Relaxed structures from a DFT study of P on As's site at the Ga core of the 30° Shockley partial in GaAs (F-43m)

They can include metastable forms and reference structures, such as a clean host or a free molecule. Learned potentials proposed many of the starting structures, and made any amorphous part.

The defect in the perfect supercell (As287Ga288P, charge -2), relaxed in r2SCAN:
576
Lattice="20.8284 -19.6372 0 20.8284 19.6372 0 0 0 16.0337" pbc="T T T"
As 20.826 -17.184 -0.001
Ga 23.14 -16.364 0
As 16.199 -13.912 -0.001
As 23.142 -13.91 -0.001
Ga 18.512 -13.092 0
Ga 25.456 -13.091 0
As 11.571 -10.638 -0.001
As 18.514 -10.638 -0.001
As 25.457 -10.637 -0.001
Ga 13.884 -9.819 0
Ga 20.827 -9.819 0
Ga 27.771 -9.817 0
As 13.885 -7.365 -0.001
As 20.828 -7.364 -0.001
As 27.772 -7.364 -0.002
Ga 9.255 -6.546 0.001
Ga 16.199 -6.545 0
Ga 23.142 -6.545 0
As 9.256 -4.092 -0.001
As 16.2 -4.091 -0.001
As 23.144 -4.091 -0.001
Ga 4.625 -3.273 0.001
Ga 11.57 -3.272 0.001
Ga 18.513 -3.272 0.001
Ga 25.458 -3.273 0
As 4.627 -0.819 -0.001
As 11.57 -0.818 -0.001
As 18.514 -0.818 -0.001
As 25.457 -0.819 -0.001
As 39.339 -0.82 -0.001
Ga 6.941 0.001 0
Ga 13.884 0.001 0
Ga 20.827 0 0.001
Ga 27.771 -0.001 -0.001
As 6.942 2.455 -0.001
As 13.885 2.455 -0.001
As 20.828 2.455 -0.001
As 27.771 2.453 -0.001
As 34.713 2.453 -0.001
Ga 9.255 3.275 0
Ga 16.198 3.275 0.001
Ga 23.141 3.273 0
Ga 30.085 3.27 0.001
Ga 37.026 3.271 0
As 9.257 5.729 -0.001
As 16.198 5.73 -0.001
As 23.142 5.727 -0.001
As 30.086 5.725 -0.001
Ga 11.57 6.549 0
Ga 18.512 6.547 0
Ga 25.456 6.545 0.001
Ga 32.398 6.545 0
As 11.57 9.004 -0.001
As 18.513 9.001 -0.001
As 25.456 8.999 -0.001
Ga 20.826 9.819 0.001
Ga 27.77 9.818 0.001
As 20.827 12.273 -0.001
As 27.77 12.272 -0.001
Ga 16.196 13.094 0.002
Ga 23.14 13.091 0
As 23.14 15.545 -0.001
Ga 20.825 19.636 0
Ga 19.669 -16.364 2.005
As 19.671 -13.91 2.003
As 26.613 -13.91 2.003
Ga 15.041 -13.092 2.004
Ga 21.984 -13.091 2.004
As 15.042 -10.638 2.003
As 21.986 -10.637 2.003
As 28.928 -10.637 2.003
Ga 10.413 -9.819 2.005
Ga 17.356 -9.819 2.005
Ga 24.299 -9.818 2.004
Ga 31.241 -9.816 2.005
As 10.414 -7.365 2.003
As 17.357 -7.364 2.003
As 24.301 -7.364 2.003
As 31.243 -7.363 2.002
Ga 12.727 -6.545 2.005
Ga 19.67 -6.545 2.005
Ga 26.615 -6.545 2.004
Ga 33.557 -6.544 2.004
As 5.784 -4.092 2.003
As 12.728 -4.091 2.003
As 19.672 -4.091 2.003
As 26.623 -4.091 2
As 33.556 -4.091 1.987
Ga 8.097 -3.273 2.005
Ga 15.042 -3.272 2.005
Ga 21.986 -3.272 2.005
Ga 28.941 -3.274 1.997
Ga 35.869 -3.275 2.004
As 1.154 -0.819 2.003
As 8.099 -0.819 2.003
As 15.042 -0.818 2.003
As 21.986 -0.819 2.003
As 28.93 -0.821 2.001
As 35.869 -0.82 2.002
Ga 3.468 0 2.004
Ga 10.412 0.001 2.005
Ga 17.355 0.001 2.005
Ga 24.299 0 2.005
Ga 31.246 -0.013 1.998
Ga 38.182 0 2.005
As 31.245 2.444 2
As 3.47 2.454 2.003
As 10.413 2.455 2.003
As 17.356 2.456 2.003
As 24.3 2.454 2.003
As 38.184 2.454 2.003
Ga 5.784 3.273 2.005
Ga 12.727 3.275 2.004
Ga 19.67 3.274 2.005
Ga 26.613 3.272 2.005
Ga 33.556 3.271 2.004
As 12.727 5.729 2.003
As 19.67 5.728 2.003
As 26.614 5.726 2.003
As 33.556 5.725 2.003
Ga 8.098 6.547 2.005
Ga 21.984 6.546 2.005
Ga 28.928 6.544 2.005
Ga 15.039 6.553 2.002
As 15.038 9.009 1.998
As 21.985 9 2.003
As 28.928 8.998 2.004
Ga 17.354 9.82 2.004
Ga 24.298 9.819 2.005
As 17.355 12.274 2.003
As 24.298 12.273 2.003
Ga 19.668 13.092 2.004
Ga 26.612 13.091 2.005
As 19.662 15.546 1.998
Ga 21.977 16.364 2.002
As 20.827 -17.183 4.008
Ga 23.141 -16.364 4.009
As 16.2 -13.91 4.007
As 23.142 -13.91 4.007
Ga 18.513 -13.091 4.009
Ga 25.455 -13.091 4.009
As 11.571 -10.638 4.007
As 18.514 -10.637 4.007
As 25.457 -10.637 4.007
Ga 13.884 -9.819 4.009
Ga 20.828 -9.818 4.009
Ga 27.77 -9.818 4.009
As 13.885 -7.365 4.008
As 20.829 -7.364 4.007
As 27.771 -7.364 4.007
Ga 9.255 -6.546 4.009
Ga 16.199 -6.545 4.009
Ga 23.143 -6.545 4.008
Ga 30.085 -6.546 4.008
As 9.255 -4.092 4.008
As 16.2 -4.091 4.008
As 23.147 -4.091 4.006
As 30.087 -4.093 4.006
As 37.026 -4.091 4.008
Ga 4.624 -3.273 4.008
Ga 11.569 -3.272 4.009
Ga 18.514 -3.272 4.009
Ga 25.462 -3.273 4.006
Ga 32.399 -3.273 4.001
As 4.627 -0.819 4.007
As 11.57 -0.818 4.008
As 18.514 -0.817 4.008
As 25.459 -0.819 4.007
As 32.401 -0.821 4.007
As 39.341 -0.819 4.007
Ga -0.003 0 4.009
Ga 6.94 0 4.009
Ga 13.884 0.001 4.009
Ga 20.828 0.001 4.009
Ga 27.772 -0.002 4.008
Ga 34.714 0 4.008
As 6.941 2.454 4.007
As 13.884 2.456 4.007
As 20.828 2.455 4.008
As 27.772 2.452 4.007
As 34.714 2.453 4.007
Ga 9.255 3.273 4.009
Ga 16.197 3.276 4.008
Ga 23.142 3.273 4.009
Ga 30.087 3.267 4.006
Ga 37.027 3.273 4.009
As 9.256 5.727 4.008
As 16.197 5.731 4.006
As 23.142 5.727 4.008
As 30.086 5.722 4.006
Ga 11.569 6.547 4.009
Ga 18.512 6.547 4.009
Ga 25.456 6.545 4.009
Ga 32.399 6.544 4.009
As 11.57 9.001 4.007
As 18.512 9.001 4.007
As 25.456 8.999 4.008
Ga 13.883 9.821 4.008
Ga 20.826 9.819 4.008
Ga 27.77 9.817 4.01
As 13.884 12.274 4.008
As 20.826 12.274 4.007
As 27.77 12.272 4.008
Ga 16.198 13.092 4.009
Ga 23.14 13.092 4.009
As 23.138 15.546 4.006
Ga 18.511 16.364 4.008
Ga 19.67 -16.364 6.013
As 19.671 -13.91 6.012
As 26.613 -13.91 6.012
Ga 15.042 -13.091 6.013
Ga 21.984 -13.091 6.013
As 15.043 -10.637 6.012
As 21.985 -10.637 6.012
As 28.928 -10.637 6.012
Ga 10.413 -9.82 6.013
Ga 17.356 -9.818 6.013
Ga 24.299 -9.818 6.013
As 10.414 -7.365 6.012
As 17.357 -7.364 6.012
As 24.3 -7.364 6.012
As 31.242 -7.364 6.012
Ga 12.727 -6.546 6.013
Ga 19.671 -6.545 6.013
Ga 26.614 -6.546 6.013
Ga 33.555 -6.544 6.013
As 5.782 -4.092 6.012
As 12.728 -4.091 6.012
As 19.674 -4.091 6.012
As 26.617 -4.092 6.012
As 33.555 -4.09 6.012
Ga 8.096 -3.273 6.013
Ga 15.041 -3.272 6.013
Ga 21.989 -3.272 6.013
Ga 28.93 -3.273 6.013
Ga 35.868 -3.273 6.013
As 1.155 -0.819 6.012
As 8.098 -0.819 6.012
As 15.042 -0.818 6.012
As 21.987 -0.819 6.012
As 28.929 -0.82 6.012
As 35.87 -0.819 6.012
Ga 3.469 0 6.013
Ga 10.412 0 6.013
Ga 17.355 0.003 6.013
Ga 24.3 -0.001 6.013
Ga 31.242 -0.002 6.013
Ga 38.184 0 6.013
As 3.47 2.454 6.012
As 10.413 2.454 6.012
As 17.355 2.457 6.012
As 24.301 2.453 6.012
As 31.244 2.451 6.012
As 38.185 2.454 6.012
Ga 5.784 3.273 6.013
Ga 12.726 3.274 6.013
Ga 19.669 3.274 6.013
Ga 26.615 3.271 6.013
Ga 33.556 3.272 6.013
As 12.727 5.728 6.012
As 19.67 5.728 6.012
As 26.614 5.725 6.012
As 33.557 5.726 6.012
Ga 8.098 6.546 6.013
Ga 15.04 6.548 6.013
Ga 21.983 6.546 6.013
Ga 28.929 6.541 6.013
As 15.041 9.002 6.012
As 21.984 9.001 6.012
As 28.929 8.996 6.012
Ga 10.413 9.819 6.013
Ga 17.355 9.82 6.013
Ga 24.297 9.819 6.013
As 17.356 12.273 6.012
As 24.298 12.273 6.012
Ga 19.669 13.092 6.013
Ga 26.612 13.091 6.013
As 19.669 15.546 6.012
Ga 21.982 16.364 6.013
As 20.827 -17.183 8.016
Ga 23.141 -16.364 8.017
As 16.2 -13.91 8.016
As 23.142 -13.91 8.016
Ga 18.513 -13.091 8.017
Ga 25.455 -13.091 8.017
As 11.571 -10.638 8.016
As 18.514 -10.637 8.016
As 25.457 -10.637 8.016
Ga 13.884 -9.819 8.017
Ga 20.828 -9.818 8.018
Ga 27.77 -9.818 8.017
As 13.885 -7.365 8.016
As 20.829 -7.364 8.016
As 27.771 -7.364 8.016
Ga 9.255 -6.546 8.017
Ga 16.199 -6.545 8.017
Ga 23.143 -6.545 8.018
Ga 30.085 -6.546 8.018
As 9.255 -4.092 8.016
As 16.2 -4.091 8.016
As 23.147 -4.091 8.017
As 30.087 -4.093 8.017
As 37.026 -4.091 8.016
Ga 4.624 -3.273 8.018
Ga 11.569 -3.273 8.017
Ga 18.514 -3.272 8.017
Ga 25.462 -3.273 8.02
Ga 32.399 -3.273 8.026
As 4.626 -0.819 8.016
As 11.57 -0.818 8.016
As 18.514 -0.817 8.016
As 25.459 -0.819 8.017
As 32.401 -0.821 8.017
As 39.341 -0.819 8.016
Ga -0.003 0 8.017
Ga 6.94 0 8.017
Ga 13.884 0.001 8.017
Ga 20.828 0.001 8.017
Ga 27.772 -0.001 8.018
Ga 34.714 0 8.018
As 6.941 2.454 8.016
As 13.884 2.456 8.016
As 20.828 2.455 8.016
As 27.772 2.452 8.017
As 34.714 2.453 8.016
Ga 9.255 3.273 8.017
Ga 16.197 3.276 8.018
Ga 23.142 3.273 8.017
Ga 30.087 3.267 8.02
Ga 37.027 3.273 8.017
As 9.256 5.727 8.016
As 16.197 5.731 8.018
As 23.142 5.727 8.015
As 30.087 5.722 8.017
Ga 11.569 6.547 8.017
Ga 18.512 6.547 8.018
Ga 25.456 6.545 8.017
Ga 32.399 6.545 8.018
As 11.57 9.001 8.016
As 18.512 9.001 8.017
As 25.456 8.999 8.016
Ga 13.883 9.821 8.018
Ga 20.826 9.819 8.018
Ga 27.77 9.817 8.017
As 13.884 12.275 8.016
As 20.826 12.274 8.017
As 27.77 12.272 8.016
Ga 16.198 13.092 8.017
Ga 23.14 13.092 8.018
As 23.137 15.546 8.018
Ga 18.51 16.364 8.018
Ga 19.669 -16.364 10.021
As 19.671 -13.91 10.02
As 26.613 -13.91 10.02
Ga 15.041 -13.092 10.022
Ga 21.984 -13.091 10.022
As 15.042 -10.638 10.02
As 21.986 -10.637 10.02
As 28.928 -10.637 10.02
Ga 10.413 -9.819 10.021
Ga 17.356 -9.819 10.022
Ga 24.299 -9.818 10.022
Ga 31.241 -9.816 10.021
As 10.414 -7.365 10.02
As 17.357 -7.364 10.02
As 24.301 -7.364 10.02
As 31.243 -7.363 10.021
Ga 12.727 -6.545 10.021
Ga 19.67 -6.545 10.021
Ga 26.615 -6.545 10.022
Ga 33.557 -6.544 10.022
As 5.784 -4.092 10.02
As 12.728 -4.091 10.02
As 19.672 -4.091 10.02
As 26.623 -4.091 10.024
As 33.556 -4.091 10.037
Ga 8.097 -3.273 10.021
Ga 15.042 -3.272 10.021
Ga 21.986 -3.272 10.021
Ga 28.941 -3.274 10.029
Ga 35.868 -3.275 10.023
As 1.154 -0.819 10.021
As 8.099 -0.819 10.02
As 15.042 -0.818 10.02
As 21.986 -0.819 10.02
As 28.93 -0.821 10.022
As 35.869 -0.82 10.022
Ga 3.468 0 10.022
Ga 10.412 0.001 10.022
Ga 17.355 0.001 10.021
Ga 24.299 0 10.022
Ga 31.246 -0.013 10.028
Ga 38.182 0 10.021
As 31.245 2.444 10.024
As 3.47 2.454 10.02
As 10.413 2.455 10.02
As 17.356 2.456 10.02
As 24.3 2.454 10.02
As 38.184 2.454 10.02
Ga 5.783 3.273 10.022
Ga 12.727 3.275 10.022
Ga 19.67 3.274 10.021
Ga 26.613 3.272 10.022
Ga 33.556 3.271 10.022
As 12.727 5.73 10.021
As 19.67 5.728 10.02
As 26.614 5.726 10.02
As 33.556 5.725 10.02
Ga 8.098 6.547 10.021
Ga 21.984 6.546 10.021
Ga 28.928 6.544 10.021
Ga 15.039 6.553 10.024
As 15.038 9.009 10.025
As 21.985 9 10.02
As 28.928 8.998 10.02
Ga 17.354 9.82 10.022
Ga 24.298 9.819 10.021
As 17.355 12.274 10.021
As 24.298 12.273 10.02
Ga 19.668 13.092 10.022
Ga 26.612 13.091 10.021
As 19.661 15.546 10.025
Ga 21.977 16.364 10.024
As 20.826 -17.184 12.025
Ga 23.14 -16.364 12.026
As 16.199 -13.912 12.025
As 23.142 -13.91 12.024
Ga 18.512 -13.092 12.026
Ga 25.455 -13.091 12.026
As 11.571 -10.638 12.024
As 18.514 -10.638 12.024
As 25.457 -10.637 12.025
Ga 13.884 -9.819 12.026
Ga 20.827 -9.819 12.026
Ga 27.771 -9.817 12.026
As 13.885 -7.365 12.024
As 20.828 -7.364 12.024
As 27.772 -7.364 12.025
Ga 9.256 -6.546 12.026
Ga 16.199 -6.545 12.026
Ga 23.142 -6.545 12.026
Ga 30.085 -6.544 12.028
As 9.256 -4.092 12.024
As 16.2 -4.091 12.024
As 23.144 -4.091 12.024
As 30.103 -4.092 12.034
As 37.01 -4.091 12.035
Ga 4.625 -3.273 12.026
Ga 11.57 -3.272 12.026
Ga 18.513 -3.272 12.026
Ga 25.458 -3.273 12.026
As 4.627 -0.819 12.024
As 11.57 -0.818 12.024
As 18.514 -0.818 12.024
As 25.457 -0.819 12.024
As 32.405 -0.835 12.034
As 39.339 -0.82 12.024
Ga 6.941 0.001 12.026
Ga 13.884 0.001 12.026
Ga 20.827 0.001 12.026
Ga 27.771 -0.001 12.027
Ga 34.711 -0.001 12.028
As 6.942 2.455 12.024
As 13.885 2.455 12.024
As 20.828 2.455 12.024
As 27.771 2.453 12.025
As 34.713 2.452 12.025
Ga 9.255 3.275 12.026
Ga 16.198 3.275 12.026
Ga 23.142 3.273 12.025
Ga 30.085 3.27 12.026
Ga 37.026 3.271 12.026
As 9.257 5.729 12.025
As 16.198 5.73 12.025
As 23.142 5.727 12.024
As 30.086 5.725 12.024
Ga 11.57 6.549 12.026
Ga 18.512 6.547 12.026
Ga 25.456 6.545 12.026
Ga 32.398 6.545 12.026
As 11.57 9.004 12.025
As 18.513 9.001 12.024
As 25.456 8.999 12.024
Ga 13.879 9.832 12.033
Ga 20.826 9.819 12.026
Ga 27.77 9.818 12.026
As 13.879 12.29 12.034
As 20.827 12.273 12.024
As 27.77 12.272 12.024
Ga 16.196 13.094 12.025
Ga 23.14 13.091 12.026
As 23.14 15.545 12.025
Ga 18.499 16.364 12.033
Ga 20.824 19.636 12.026
Ga 32.432 -3.295 12.08
Ga 19.665 -16.369 14.03
As 19.669 -13.914 14.028
As 26.616 -13.907 14.028
Ga 15.041 -13.092 14.03
Ga 21.982 -13.093 14.03
As 15.042 -10.638 14.029
As 21.985 -10.639 14.028
As 28.934 -10.63 14.028
Ga 10.413 -9.819 14.03
Ga 17.356 -9.818 14.03
Ga 24.298 -9.819 14.03
Ga 31.249 -9.805 14.03
As 10.414 -7.365 14.029
As 17.357 -7.364 14.029
As 24.299 -7.365 14.029
As 31.254 -7.347 14.029
Ga 12.727 -6.546 14.03
Ga 19.67 -6.545 14.03
Ga 26.613 -6.546 14.03
Ga 33.556 -6.477 14.03
As 5.784 -4.092 14.029
As 12.728 -4.091 14.028
As 19.672 -4.091 14.029
As 26.616 -4.092 14.028
P 33.557 -4.091 14.029
Ga 8.098 -3.273 14.03
Ga 15.041 -3.272 14.03
Ga 21.986 -3.272 14.03
Ga 28.93 -3.275 14.03
Ga 35.806 -3.295 14.031
As 1.155 -0.819 14.029
As 8.099 -0.819 14.029
As 15.042 -0.818 14.029
As 21.985 -0.818 14.029
As 28.93 -0.82 14.029
As 35.859 -0.836 14.029
Ga 3.469 0.001 14.03
Ga 10.412 0.001 14.03
Ga 17.355 0.001 14.03
Ga 24.299 0 14.03
Ga 31.244 -0.001 14.03
Ga 38.175 -0.012 14.03
As 38.18 2.445 14.028
As 3.471 2.455 14.028
As 10.413 2.455 14.028
As 17.356 2.456 14.029
As 24.299 2.454 14.028
As 31.243 2.452 14.029
Ga 5.785 3.275 14.03
Ga 12.727 3.275 14.03
Ga 19.67 3.274 14.03
Ga 26.613 3.272 14.03
Ga 33.556 3.272 14.03
As 12.727 5.729 14.028
As 19.67 5.728 14.029
As 26.614 5.726 14.029
As 33.556 5.726 14.028
Ga 15.04 6.549 14.03
Ga 21.984 6.546 14.03
Ga 28.928 6.544 14.03
Ga 8.101 6.552 14.03
As 15.041 9.004 14.028
As 21.985 9 14.029
As 28.928 8.998 14.029
Ga 17.355 9.821 14.03
Ga 24.298 9.818 14.03
As 17.354 12.275 14.029
As 24.299 12.273 14.029
Ga 19.668 13.091 14.03
Ga 26.612 13.091 14.03
As 19.667 15.545 14.029
Ga 21.981 16.365 14.03
Ga 30.085 -6.544 16.032
As 30.103 -4.092 16.023
As 37.01 -4.091 16.023
Ga 32.432 -3.295 15.981
As 32.405 -0.835 16.023
Ga 34.712 -0.001 16.032
Ga 13.88 9.832 16.027
As 13.879 12.29 16.023
Ga 18.5 16.364 16.028
